Computed values

formula & space group & system & functional & remark & result \\
\hline
reaction Al(N(CH3)2)3* → Al(N(CH3)2)2* + N(CH3)2* on Al/Ni-terminated NiAl(110) precovered with 1.2 iPr-dad per nm² & - & 1.64 nm² cell, iPr-dad: 1,4-diisopropyl-1,4-diazabutadiene & rev-vdW-DF2 & this method missed its lab check on clean surfaces' barriers & activation barrier from the adsorbed reactant 0.92 eV; energy of the transition state less that on the clean surface, both relative to the gas 0.73 eV \\
W & Pm-3n & dissolved Sn & PBEsol on r2SCAN geometries & the same calculation in r2SCAN missed its lab check on differences between solutes & equilibrium activation energy of diffusion by vacancies, from its most stable site 6.18 eV \\
vitreous HfSiO$_{4}$ & - & reaction Si-O + H2S → Si-SH + H-O of one molecule with one Si-O bond, at the bond site of the lowest-energy saddle point identified & r2SCAN+rVV10 & barely checked against measurements; a learned potential made the glass; probably about 0.2 eV too low, to judge by coupled cluster on molecules; the search is unsure in glasses with a metal; the molecule may have easier ways to react; the attacked bond doesn't fully break; a higher saddle may lie on the way; includes the molecule's move from another atom, where it may react more easily & activation barrier (from the molecule's lowest state beside the bond) 0.58 eV \\
silicon carbodiimide nitride & Aea2 & substitutional bismuth impurity at the carbon site (BiC), for atomic reservoirs at Δμ(Bi) = 0 eV and Δμ(C) = 0 eV, zero being the pure element & r2SCAN with HSE06 band edges & the host itself is unstable; the chemical potentials are unsure; not converged with the cell's size; not checked against measurements & formation energy with Fermi level at valence band top (charge -1) 6.71 eV; formation energy with Fermi level at valence band top (charge -2) 11.35 eV; formation energy with Fermi level in mid gap 3.83 eV \\
pristine Mo(110) & - & gain peak (mostly the N-H stretch of NH bonded to two Mo and N) in the infrared difference spectrum (after less before, reacting groups only, field normal to the surface, 20 cm-1 line width) of the step N2H4 → NHNH2* + H* (N2H4 dissociates at a bond to H), A$_{cell}$ = 1.1 nm² & r2SCAN+rVV10 & not checked against measurements; the product may have lower forms & infrared intensity gained (per cell, as that of one line of the same height) 2.2 km/mol \\
divanadium nitride & P-31m & substitutional platinum impurity at the vanadium site ($\mathrm{Pt_{V}}$), chemical-potential range limited by precipitation of the pure elements or by vacancies forming spontaneously, without other compounds as competing phases & PBEsol on r2SCAN geometries & not checked against measurements & solution energy (V-rich, Pt from bulk Pt) 3.20 eV; solution energy (N-rich, Pt from bulk Pt) 1.52 eV \\
Zn,W-codoped polar orthorhombic ZrO$_{2}$ (Pca2₁) with 3.12% Zn and 3.12% W on the cation sites & - & no applied stress, Zr$_{30}$ZnWO$_{64}$ quasirandom supercell (one configuration), homogeneous reversal via polar-spacer layer interchange & r2SCAN+rVV10 & the band's highest image may be no saddle; another path to the same state is lower & volume per cation site (at the transition state) 36.72 Å³; calculated band gap (at the transition state) 3.28 eV \\
magnesium oxide & Fm-3m & substitutional nitrogen impurity at the oxygen site (NO), spin magnetic moments of 1 and 0 μB in charge states +4 and +3, respectively & DD-r2SCAN & it has rearranged away from the named sites; an unsure charge correction & mass-weighted displacement ΔQ between the charge states (+4/+3) 1.56 amu^½ Å; largest displacement of an atom between the charge states (+4/+3) 0.18 Å \\
amorphous multicomponent oxide with In, Ga and Zn cations in a mole ratio of 1:1:4 & - & O atom (bonded to 3 Zn; to 4 Zn without the defect; 3.34 Å from the defect) at an O vacancy with one H 3.4 Å away (charge -1; as H on metal; the missing O was bonded to 1 Ga and 2 Zn; the metals nearest to the vacant site are Zn at 1.6 Å, Zn at 1.7 Å, Zn at 2.1 Å, Zn at 2.2 Å and Zn at 3.3 Å) & r2SCAN & not checked against measurements; a learned potential made the glass; it may ionize in a larger cell; metals trap two of the electrons, and in HSE06 such forms are almost never as stable as charge +1; includes a lasting rearrangement of the glass; without the cell's charged background, about 0.2 eV higher per unit of positive charge; with the core hole its sign may differ & initial-state O 1s binding-energy shift (relative to its element's mean in the defect-free film) -0.70 eV; initial-state O 1s binding-energy shift (relative to the same atom without the defect) -0.34 eV \\
wurtzite AlN(0001) film sandwiched between two Pt(111) electrodes under short-circuit boundary conditions & - & 8 cation planes thick, fcc Pt strained to fit the film, abrupt single-domain model, with 1/3 N added for each outermost cation at its top interface, at the bottom electrode & TASK on r2SCAN+rVV10 geometries & the same calculation in r2SCAN+rVV10 missed its lab check; an electrode reconstructed; includes any change in the interface's bonding & change in the electron barrier on polarization switching (pointing away from the electrode minus toward it) -0.05 eV \\
α-quartz (SiO$_{2}$) (0001) with 9.7 geminal silanols per nm² and 5.6 per nm² of added HF & - & one impact of a neutral 50 eV Ar atom, incident along the normal, aimed at a point 0.1 Å from the highest Si atom, on a line that passes 0.63 Å from O 3.1 Å above the top and 0.63 Å from H 2.6 Å above the top, slab at 0 K, at the moment of the greatest force on the projectile & r2SCAN & not checked against measurements; one trajectory, not a mean & potential energy (relative to the slab at rest and the projectile far away) 13.20 eV \\
the product complex of the gas-phase abstraction In(CH3)3 + NH2 → In(CH2)(CH3)2 + NH3 & - & doublet & PBE0-D3(BJ)//ωB97X-D3(BJ) & not checked against measurements & enthalpy at 298 K relative to the separated reactants -86.3 kJ/mol \\
N$_{2}$H$_{4}$* → 2 NH$_{2}$* on F-precovered Ir(211) (12.8 F/nm²) & - & surface cell area 1.09 nm² & harmonic transition-state theory on r2SCAN+rVV10//rev-vdW-DF2 & the same calculation in rev-vdW-DF2 missed its lab check on clean surfaces' barriers; the layer rearranges into a higher form than its reference, and a lower one may exist & log10 of the forward rate constant in s⁻¹ (200 °C) -1.6; log10 of the forward rate constant in s⁻¹ (300 °C) 1.1; log10 of the forward rate constant in s⁻¹ (400 °C) 3.0; log10 of the backward rate constant in s⁻¹ (300 °C, per site at unit coverages) -3.6 \\
bare Co(0001) surface & - & C atom (bonded to O and Co, and to 3 Co of the surface; one of 2 alike) of intact adsorbed CoCp(CO)2, surface coverage 1.19 nm⁻² & RPBE ΔSCF on r2SCAN+rVV10 geometries & its lab check passed, but had no case like this & core-level C 1s binding energy (from the Fermi level, calibrated to one measured line) 285.38 eV \\
Hf(NMe2)4 adsorbed on GaAs(100)-(2×2), ending in As-S pairs & - & associative (non-dissociative) adsorption at 0.78 nm⁻² & r2SCAN+rVV10 & a bond of the surface opens & deformation energy of the surface 1.08 eV; deformation energy of the adsorbate 0.73 eV; interaction energy of the deformed adsorbate and surface -3.07 eV; nonlocal dispersion term of the adsorption energy -0.71 eV \\
Ga-Zn-O in the amorphous phase (Ga:Zn at. ratio 1:1) & - & Zn atom (bonded to 6 O at 2.00 to 2.27 Å), quenched sample no. 4, free of defects & r2SCAN with semicore states & such values missed their lab check; a learned potential made the glass & quadrupole coupling C_Q of ⁶⁷Zn 15.9 MHz \\
decomposition of surface-bound SiH$_{2}$Cl$_{2}$ to surface-bound SiH$_{2}$Cl and Cl on Si-terminated PtSi(011) (b < a < c) bearing an Pt precoverage of 17.7 per nm² & - & lateral cell area: 1.58 nm² & r2SCAN+rVV10//rev-vdW-DF2 & the same calculation in rev-vdW-DF2 missed its lab check on clean surfaces' barriers; the path may rise further; only an estimate, as no saddle converged; further bonds break past the saddle & energy of the transition state relative to the gas-phase reactant -0.67 eV \\
the reaction Ta(NH)I4* → Ta(HI)NI3* on N-terminated ε-TaN(10-11) & - & - & harmonic transition-state theory on optB88-vdW//rev-vdW-DF2 & the same calculation in rev-vdW-DF2 missed its lab check on barriers; the path's real top is probably higher; probably too high; only an estimate, as no saddle converged & log10 of the forward rate constant in s⁻¹ (200 °C) -1.2; log10 of the forward rate constant in s⁻¹ (300 °C) 1.6; log10 of the forward rate constant in s⁻¹ (400 °C) 3.6; log10 of the backward rate constant in s⁻¹ (300 °C) 11.2 \\
Al solute at the Σ7(0001) twist GB in hcp Ru & - & occupying Ru lattice sites, 0.75 solutes per nm² & PBEsol + Landauer transport & the same calculation in r2SCAN missed its lab check on pure metals' clean boundaries; may not be converged & specific resistance added to the clean boundary's 0.046 fΩ m²; specific resistance 0.671 fΩ m²; mean electron reflection probability 53.0 %; Landauer conductance per area 0.7886 ×10¹⁵ S/m² \\
In-Zn-O in the amorphous phase (In:Zn at. ratio 1:2) & - & O atom (bonded to 2 In and 2 Zn; 2.78 Å from the defect) at interstitial H (charge +1; as a hydroxyl; nearest metals Zn at 2.5 Å, In at 2.6 Å, Zn at 2.6 Å, Zn at 2.6 Å and In at 3.0 Å) & r2SCAN & not checked against measurements; a learned potential made the glass; includes a lasting rearrangement of the glass; without the cell's charged background, about 0.2 eV higher per unit of positive charge; with the core hole its sign may differ & initial-state O 1s binding-energy shift (relative to its element's mean in the defect-free film) 0.12 eV; initial-state O 1s binding-energy shift (relative to the same atom without the defect) -0.04 eV \\
In at the coincidence interface of Rh(111) with β-Si3N4(0001) & - & one solute atom per 1.56 nm², matched at 25:3 surface cells, rotated by 30°, Si3N4 strained by 2% and 2% & PBEsol & not checked against measurements; an idealized interface, with no sites tried inside the Si3N4 & segregation energy from a substitutional site in bulk Rh (negative if bound) (most stable site) -0.81 eV \\
Cl on O's site in amorphous In-Ga-Zn oxide (In:Ga:Zn = 1:1:2) & - & at an O site originally bonded to Zn at 1.97 Å, In at 2.12 Å, In at 2.17 Å, In at 2.30 Å & DD-PBE0 & a learned potential made the glass; not checked against measurements; one site in one model; includes a lasting rearrangement of the glass & Fermi level, counted upwards from the conduction band minimum, at which the ion takes two electrons and parts into a neutral O vacancy and a distant ion (charge +1) -0.21 eV \\
H-terminated Ge(111) (one H per surface Ge atom) & - & etch step (*Ge)GeH2F → *GeF + GeH2(g) (GeH2 leaving), 1.25 nm² slab model & r2SCAN+rVV10 & the saddle covers only part of the step & zero-point correction to the activation barrier -0.06 eV \\
Si$_{2}$H$_{6}$(a) → SiH$_{3}$SiH$_{2}$(a) + H(a) on Ti$_{5}$Si$_{3}$(0001)-Si/Ti & - & - & RPBE//rev-vdW-DF2 & not checked against measurements; the program warned about an electronic state & reaction energy (each species adsorbed separately) -1.13 eV \\
polar orthorhombic (Pca21) Hf0.5Zr0.5O2 with Y on 12.5% of the cation sites and compensating vacancies on 3.12% of the O sites & - & clamped to the polar phase's (111) plane at -2% biaxial strain, in its own lowest orientation, one quasi-random Hf14Zr14Y4O62 cell & r2SCAN & not checked against measurements & energy relative to the polar Pca21 film -0.3 meV per formula unit \\
vitreous Na$_{2}$Si$_{2}$O$_{5}$ & - & reaction Na-O + H2 → Na-H + H-O of one molecule with one Na-O bond, at one 2.41 Å bond picked for a low transition state, with the attacked Na bonded to 4 O, and the leaving O to 1 Si and 4 Na at angles of 76°, 89°, 112° and 137° to the bond, with the molecule beside it, before it reacts & r2SCAN+rVV10 & a learned potential made the glass & Bader charge of the attacked Na 0.88 e; Bader charge of the leaving O -1.63 e; Bader charge of the molecule's attacking H 0.00 e; Bader charge of the transferred H -0.03 e \\
titanium disilicide & Cmcm & unsupported (001) film with a thickness of 1.07 nm, made, 6-layer slab at 300 K, current in the [100] direction & r2SCAN & not checked against measurements & ballistic conductance per width (Fermi level shifted by -0.2 eV) 6.65 G₀/nm; ballistic conductance per width (Fermi level shifted by -0.1 eV) 5.99 G₀/nm; ballistic conductance per width (Fermi level shifted by +0.1 eV) 4.56 G₀/nm; ballistic conductance per width (Fermi level shifted by +0.2 eV) 4.14 G₀/nm \\
thermal ALD of ZrAl3 on Al-terminated D023-ZrAl3(110) from ZrBr4, then Al(CH3)3, then H2 & - & doses: 10 Pa for 2 s then 100 Pa for 10 s then 100 Pa for 10 s, with 5 s purges & a mean-field microkinetic model on optB88-vdW//rev-vdW-DF2 (worse than guessing on published processes) & this model missed its lab check; saturation is unsure, as dense layers rebuild the surface; growth, with solid C favoured; the amount may depend on the film's assumed reach; the co-reactant alone keeps depositing its own metal & net Al growth per cycle (400 °C) 6.4 atoms/nm²; net Zr growth per cycle (400 °C) 2.1 atoms/nm² \\
a layer of atomic H on the Ni/Si-terminated NiSi(010) surface & - & axes b < a < c, 10.4 H atoms/nm² & RPBE on rescaled rev-vdW-DF2 geometries & the same calculation in rev-vdW-DF2 missed its lab check on pure metals & mean adsorption energy per H atom (H taken from gaseous ½ H2, negative if exothermic) -0.24 eV \\
gaseous Sb(NEtMe)2(OH) & - & name: bis(ethylmethylamido)(hydroxo)antimony & G0W0@ωB97X-D3(BJ)//ωB97X-D3(BJ) & not checked against measurements & binding energy of occupied level 2 (counted from the highest, with levels of like energy grouped) 8.5 eV; binding energy of occupied level 3 (counted from the highest, with levels of like energy grouped) 10.2 eV; binding energy of occupied level 4 (counted from the highest, with levels of like energy grouped) 10.9 eV; binding energy of occupied level 5 (counted from the highest, with levels of like energy grouped) 11.6 eV; binding energy of occupied level 6 (counted from the highest, with levels of like energy grouped) 11.9 eV; binding energy of occupied level 7 (counted from the highest, with levels of like energy grouped) 12.4 eV \\
trimolybdenum silicide & Pm-3n & substitutional tin impurity at the silicon site (SnSi), chemical-potential range limited by precipitation of the pure elements or by vacancies forming spontaneously, without other compounds as competing phases & optB86b-vdW on r2SCAN geometries & not checked against measurements & solution energy (Mo-rich, Sn from bulk Sn) 0.50 eV; solution energy (Si-rich, Sn from bulk Sn) 1.72 eV \\
CH$_{2}$CCH$_{2}$–H bond-breaking step CH$_{2}$CHCH$_{2}$* → CH$_{2}$CCH$_{2}$* + H* on Ni-terminated δ-Ni$_{2}$Si(100) (b < a < c) with 1.9 Cl nm⁻² preadsorbed & - & lateral cell area: 1.05 nm² & r2SCAN+rVV10//rev-vdW-DF2 & the same calculation in rev-vdW-DF2 missed its lab check on clean surfaces' barriers; the layer rearranges into a higher form than its reference, and a lower one may exist & reverse activation barrier from the separately adsorbed products 0.29 eV \\